First-principles data

We ran PET-OMat-S (machine-learned potential) on neutral Va_Au (4-fold site) in Al₂Au₂Th (P4/nmm) (30-site supercell, all Δμ = 0 relative to the elemental phases) and found that its formation enthalpy is 1.9 eV.
We ran DFT-LDA on neutral Va_Cs (site 4 of 4) in WCs₄SeO₆ (P3) (36-site supercell, all Δμ = 0 relative to the elemental phases) and found that its formation enthalpy is 3.3 eV.
When AlCu₂Au (Pmmm) is calculated with DFT (PBEsol), the density of electronic states g(E) within roughly 0.2 eV on either side of the Fermi level is 0.308 states/eV per atom, the average Fermi velocity is 9.508 10⁵ m/s, the arithmetic mean of the Voigt and Reuss shear moduli is 39.37 GPa, the Young's modulus (Voigt–Reuss–Hill average) is 108.6 GPa, the Poisson's ratio νH in the Hill approximation is 0.379 and the aggregate compressional wave velocity VP is 4.366 km s⁻¹.
When Au substituting for Ag (site 1 of 5) in Ag5CuSn2 (Pm) (1 in 20) is calculated with DFT (PBEsol), the density of electronic states g(E) within roughly 0.4 eV on either side of the Fermi level is 0.270 states/eV per atom.
When the TiSi (010) surface (Cmmm) (4.1 Å thick film) is calculated with DFT (PBEsol), the E_surf is 1.3 J m-2.
We ran DFT (PBEsol) on the (11-20) surface of V2AlC MAX phase (P63/mmc) (4.3 Å film) and found that its work function φ is 4.2 eV.
We ran DFT (PBE) on neutral Va_Si (next to 4 Ge, 2 Si, 4 Ti and 2 W) in Ti₃WSi₃Ge (Pm) (32-site supercell) and found that its density of electronic states g(E) within roughly 0.4 eV on either side of the Fermi level is 0.714 states/eV per atom.
We ran DFT (PBEsol) on the hcp Pd (10-10) surface (14.1 Å thick film) and found that its E_surf is 1.7 J m-2. Experimentally, Pd (fcc, Fm-3m) has a mean surface energy of 2.1 J/m².
When Sr_Y in NbYO₄ (P2₁) (1 out of 4) is calculated with PW91, the cell spin magnetic moment is 0.978 μB and the maximum local spin moment is 0.217 μB.
When the TaYO₄ (010) surface (P2/c) (10.7 Å thick film) is calculated with DFT-LDA, the E_vac − E_VBM is 7.9 eV.
We ran DFT (PBE) on the B20 AlPt (001) surface (P2₁3) (7.4 Å thick film) and found that its average distance from each atom to its closest neighbor is 2.545 Å, its distance between the top and bottom atomic planes of the slab is 5.600 Å and its shortest interatomic contact is 2.513 Å.
We ran rev-vdW-DF2 on Mg substituting for Sb in InSbSeTe2 (R3m) (25% Mg) and found that its lattice constant a is 4.156 Å, its cell length c is 29.71 Å, its avg. dopant–NN distance (6 neighbors) is 2.895 Å and its volume change per atom is -1.706 %.
When C_N (site 5 of 6) in Al₂GaN₃ (P3m1) (1 out of 24) is calculated with SevenNet-l3i5 (machine-learned potential), the substitution energy is 3.4 eV.
We ran DFT (PBE) on Fe_Mn in rutile MnF₂ (1 out of 8) and found that its cell spin magnetic moment is 1 μB and its maximum local spin moment is 4.886 μB.
When ordered In₀.₆₂₅Ga₀.₃₇₅Te (C2) is calculated with DFT (r2SCAN), the enthalpy of formation is -0.4 eV atom⁻¹.
We ran DFT (PBE) on the Al₂CuTi (110) surface (P4/mmm) (4.0 Å thick film) and found that its density of electronic states g(E) within roughly 0.2 eV on either side of the Fermi level is 0.935 states/eV per atom.
When a 2D sheet of ordered GaTe₀.₅Se₀.₅ (P3m1) (number of layers: 1) is calculated with HSE06@PBE (remark: doubtful), the EA is 3.9 eV.
When neutral Nᵢ in AlGa₂N₃ (P3m1) (36-site supercell) is calculated with DFT (PBE), the cell spin magnetic moment is 1 μB and the maximum local spin moment is 0.407 μB.
When the PtFeLaSi₂ (100) surface (I-4m2) (4.1 Å thick film) is calculated with DFT (PBE) (remark: doubtful), the calculated E_gap is 0.0 eV.
When Li2RhPtGa4 (R-3m) is calculated with DFT (PBE), the density of electronic states g(E) within roughly 0.2 eV on either side of the Fermi level is 0.330 states/eV per atom.
We ran PET-OMAD-S (machine-learned potential) on ordered Na₀.₇₅Li₀.₂₅S (P-6m2) and found that its lowest q = 0 optical phonon frequency ν_opt (minus sign if imaginary) is -41.38 cm⁻¹.
When Al₂InAs₂P (P3m1) is calculated with DFT (PBEsol), the V/N is 24 Å^3/atom.
We ran DFT-LDA on a 2D sheet of rhombohedral CrCl₃ (R-3) (N = 2 layers) and found that its electron effective mass m* is 1.71 m0.
We ran RPBE on Pd₃NiGe₂Si₂ (Pm) and found that its density of electronic states g(E) within roughly 0.4 eV on either side of the Fermi level is 0.324 states/eV per atom and its energy of mixing ΔE_mix (reference states: Ni₂GeSi and Pd₂GeSi, both in space group Pmc21) is 18.18 meV/atom.